Simulation summary

clean GaAs(001)-β2(2×4), reaction Zn(CH3)2(g) → ZnCH3* + CH3* (dissociative adsorption; ZnCH3 goes to the As atom and CH3 to the Ga atom) at a threefold atom at the trench's edge and the dimer atom that it bears (bare Ga and bare As), 2.55 nm² cell by r²SCAN+rVV10 → ZPE contribution to the adsorption energy of the precursor state before reaction 0.02 eV, zero-point vibrational contribution to the energy of reaction, with the separated reactants as the zero of energy and the product as the final state 0.05 eV
a-InGaZnO (In:Ga:Zn = 2:1:3), O atom (bonded to 2 In and 1 Zn; to 2 In and 2 Zn without the defect; 2.73 Å from the defect) at an O vacancy holding two H (charge 0; as two H on metals; the missing O was bonded to 1 In, 1 Ga and 2 Zn; nearest metals Ga at 1.9 Å, Zn at 2.1 Å, Zn at 2.1 Å, In at 2.4 Å and Zn at 3.3 Å) by r2SCAN (remark: such values missed their lab check; a learned potential made the glass) → NQCC C_Q for ¹⁷O 4.96 MHz, quadrupolar asymmetry parameter ηQ 0.15
amorphous In-Ga-Zn oxide (In:Ga:Zn = 1:1:2), O atom (bonded to 2 Ga and 1 Zn; 2.99 Å from the defect) at interstitial H (charge +1; as a hydroxyl; nearest metals Zn at 2.3 Å, Ga at 2.4 Å, Ga at 2.7 Å, Zn at 2.9 Å and Zn at 3.1 Å) by LAK on r²SCAN geometries (remark: such values missed their lab check; a learned potential made the glass; includes a lasting rearrangement of the glass) → NQCC C_Q for ¹⁷O 4.36 MHz
Cl substituting for Si at the coincidence interface of Si-terminated CoSi2(111) with Ti(0001), one solute atom per 0.86 nm², matched at 7:12 surface cells, rotated by 10.9°, Ti strained by -2.2% and -2.2% by PBEsol (remark: the same calculation in r2SCAN missed its lab check; an idealized interface, with no sites tried inside the Ti; the partner has distorted; the fracture surfaces are metastable; the interface was relaxed in a higher electronic state; the conductor would break within itself first) → Rice-Wang ΔW_sep per solute, solute retained on the cleaved Ti surface (< 0 embrittling) -2.29 eV
gaseous TaF5(py), name: pentafluoro(pyridine)tantalum by r²SCAN-D4//ωB97X-D3(BJ) (remark: not checked against measurements) → vertical ionisation energy (VIE) 10.61 eV, IE_ad 10.20 eV, vertical electron affinity EA_v 0.95 eV, EA (adiabatic) 1.48 eV, vertical electron detachment energy of the anion 1.97 eV
polar Pca2_1 Hf0.5Zr0.5O2(001) slab between the (110) faces of two tantalum electrodes shorted together, 8 cation planes thick, ordered alloy, bcc Ta strained to fit the film, abrupt single-domain model, polarization counted from cubic fluorite by PBEsol on r²SCAN+rVV10 geometries (remark: the same calculation in r2SCAN+rVV10 missed its lab check; includes any change in the interface's bonding) → change in electron Schottky barrier height on polarization reversal (P away from minus toward the electrode) -0.31 eV
gaseous Nb(SiH3)F4, name: tetrafluoro(silyl)niobium by B2GP-PLYP-D3(BJ)//ωB97X-D3(BJ) (remark: not checked against measurements) → vertical ionisation energy (VIE) 10.29 eV, first adiabatic ionization energy (cation relaxes to a rearranged structure) 7.85 eV, vertical electron affinity EA_v 1.19 eV, EA (adiabatic) 2.05 eV, vertical electron detachment energy of the anion 2.66 eV
ligand-exchange reaction MoOF4 + SiH3N(CH3)2 → MoO(N(CH3)2)F3 + SiH3F in the gas phase by ωB97X-D3(BJ) → ΔS_rxn at 298 K and 1 bar -1.4 J/(mol K), reaction zero-point energy change ΔE_ZPE -0.8 kJ mol⁻¹
wurtzite AlN with Er on 33.3% of the cation sites, stress-free, one quasi-random Al32Er16N48 cell by r2SCAN (remark: the same calculation in r2SCAN+rVV10 missed its lab check) → high-frequency relative permittivity ε∞ perpendicular to c 5.10, electronic dielectric constant along [0001] 5.22
wurtzite Al0.75Sc0.25N in which Ca replaces 18.8% of the cations and 6.25% of the N sites are left vacant for charge compensation, stress-free, one quasi-random Al27Sc12Ca9N45 cell by r²SCAN+rVV10 (remark: this method missed its lab check) → thickness coupling coefficient kt² 23.6 %
SiClI adsorbed on Si-terminated PtSi(011) (axes b < a < c) by rev-vdW-DF2 → shortest bond from adsorbate Si to surface Si 2.45 Å, minimum adsorbate–surface Si–Pt distance 2.48 Å, chlorine–silicon bond length in the adsorbate 2.10 Å, silicon–iodine bond length in the adsorbate 2.54 Å
homogeneous gas reaction AlH(CH3)2 + Cl → Al(CH3)2 + HCl (abstraction by Cl) by ωB97X-D3(BJ) → Hirshfeld charge of Al in the first product 0.37 e, Cl-H distance (new bond, second product) 1.28 Å, BO_Mayer(Cl–H) of the new bond in product 2 0.99, net charge on Cl in the second product from Hirshfeld population analysis -0.13 e